formula & space group & method & average Ni Bader charge [e] & average Zn Bader charge [e] & average Ge Bader charge [e] \\
\hline
Ni$_8$ZnGe$_2$ & Immm & r²SCAN & -0.07 & 0.28 & 0.14 \\